- bixbyite In2O3, complex of substitutional Sn on the In site and a native O interstitial, charge +1, C1 symmetry: RPBE at r²SCAN's lattice O–O bond length at the defect 1.493 Å